rucklidgeite (PbBi2Te4) [R-3m], neutral Pb-on-Te antisite (3-fold site), 28-atom cell, from the pure elements by r2SCAN+rVV10 (remark: doubtful: it includes the strain energy of another functional's geometry) -> E_f 1.4 eV
Sc2AlN3 [Immm], (0 0 1)-oriented surface, 13.7 Å film by PET-OMat-S (machine-learned potential) -> E_surf 2.5 J/m2
YSc4GaN6 [P2/m] by r²SCAN -> calculated widest gap in the density of states around EF 0.695 eV, calculated energy separation between the highest filled and lowest empty states 0.695 eV
ordered Sn0.5Ge0.5 [P6_3/mmc], (10-10)-oriented surface, 10.1 Å film by r2SCAN+SOC -> calculated electronic band gap 0.0 eV
rutile CrO2, (1 0 0)-oriented surface, 4.4 Å film by GGA-PBEsol -> E_surf 1.1 J/m2
ordered Hf0.5Zr0.5TaSi2 [Pmm2], neutral V_Hf, 32-atom cell, from the pure elements by PET-OMAD-S (machine-learned potential) -> E_f 2.5 eV
GeAlAsSe [P4/mmm], (1 1 0)-oriented surface, 8.2 Å film by GGA-PBE (remark: doubtful) -> E_surf 0.3 J/m2
CdCl2-type NiCl2, ultrathin sheet, 2 layers by LDA -> cleavage energy Ecl 0.2 J/m2
CdHg5Te6 [P1], Al_Hg (site 2 of 5), 1 in 10 by GGA-PBEsol -> cell length a 4.499 angstrom, lattice constant b 7.582 angstrom, lattice parameter c 11.21 angstrom, mean dopant–neighbour distance over the 4 closest atoms 2.674 angstrom, lattice volume change on a per-atom basis -2.176 %
TiAl [P-6m2], Zr substituting for Ti, 1 in 18 by GGA-PBE -> mean density of states in a window of roughly ±0.4 eV centred on EF 1.062 states/eV per atom
Zr5GaSn3 [P6_3/mcm] by r²SCAN -> formation energy from the elements -0.7 eV atom⁻¹
ordered In0.125Ga0.875Se [P3m1], neutral V_Ga (site 4 of 7), 48-atom cell by PBE+D3(BJ) -> average displacement of first-nearest-neighbor atoms away from the defect site -0.618 angstrom, greatest distance moved by any host atom 1.196 angstrom
Hf2NbN3 [P-3m1] by GGA-PBE -> mean density of states in a window of roughly ±0.2 eV centred on EF 0.339 states/eV per atom
ordered Ge1.5Si1.5N4 [R3], neutral V_N (next to 2 Ge and 1 Si), 28-atom cell, from the pure elements by GGA-PBE (remark: doubtful: it includes the strain energy of another functional's geometry) -> E_f 2.7 eV
2H-SiC [P6_3mc] by GGA-PBE (remark: doubtful: it includes the strain energy of another functional's geometry) -> formation energy from the elements -0.3 eV atom⁻¹; vs expt.: SiC (phase not stated): formation enthalpy = -65.3 kJ/mol (298 K, marked uncertain)
wurtzite Si0.5Ge0.5, P_Ge, 1 in 24 by GGA-PBE -> cell length a 3.948 angstrom, lattice parameter c 6.455 angstrom, mean dopant–neighbour distance over the 4 closest atoms 2.365 angstrom, lattice volume change on a per-atom basis -0.553 %
TiSn3S4Te2Se2 [C2/m] by LDA -> mean density of states in a window of roughly ±0.4 eV centred on EF 0.397 states/eV per atom
W4GaS8 [F-43m], (001) surface, 4.9 Å film by GGA-PBE -> mean density of states in a window of roughly ±0.2 eV centred on EF 0.403 states/eV per atom
Heusler LiAg2Sn [Fm-3m], (110) surface, 9.3 Å film by GGA-PBEsol -> E_surf 0.7 J/m2
GaAl4N5 [C2/m] by SevenNet-0 (machine-learned potential) -> formation energy from the elements -1.1 eV atom⁻¹
TaNbO5 [Pmc21], N substituting for O (site 1 of 5), 10% N by revTPSS -> calculated widest gap in the density of states around EF 0.983 eV, calculated energy separation between the highest filled and lowest empty states 0.660 eV
Ta2O5 [Cmmm], (0 1 0)-oriented surface, 6.6 Å film by GGA-PBEsol -> EA 3.9 eV; vs expt.: Ta2O5 (phase not stated): electron affinity = 3.3 eV
Co2Sb [P4/nmm], (100) surface, 5.6 Å film by GGA-PBEsol -> average nearest-neighbour interatomic distance 2.434 angstrom, separation of the film's two opposite outermost atomic planes 3.853 angstrom, minimum interatomic distance 2.360 angstrom
ordered Ba0.75Sr0.25MoO4 [P1], N_O (site 16 of 16), 1 in 32 by GGA-PBEsol -> total magnetization of the cell 1 Bohr magnetons, largest on-site spin moment 0.489 Bohr magnetons